Computed values

PBEsol predicts that IrCo2Al (space group Immm) (-0.5% uniaxial strain along [100]) has a theoretical band gap of 0.00 eV. r2SCAN+rVV10 predicts that HfVTiO6 (space group P3m1) (at 10 GPa) has a theoretical band gap of 0.00 eV. PBE+D3(BJ) gives Cd3S2Se (space group I-4m2) a theoretical band gap of 0.89 eV. HSE06 gives wurtzite Si0.5Ge0.5 (space group P63mc) a theoretical band gap of 1.01 eV. Experiment gives Si0.5Ge0.5 (alloy, amorphous) an optical gap of 1.45 eV (film, hydrogenated a-Si,Ge:H, about 50 at.% Ge, glow discharge, Tauc plot). AM05 predicts that TaAl2 (space group P6222) has a theoretical band gap of 0.00 eV. revPBE+SOC gives TiTaNbCo9 (space group P4mm) (+2.4% biaxial strain in the (001) plane) a theoretical band gap of 0.00 eV. GFN1-xTB (tight binding) gives ScB5P6 (space group Amm2) (on the lattice of AlB5P6) (remark: doubtful: so small a gap may close between the k-points) a theoretical band gap of 0.03 eV. PBEsol gives SrAl2ZrO6 (space group P4/mmm) (at 9 GPa) a theoretical band gap of 1.76 eV.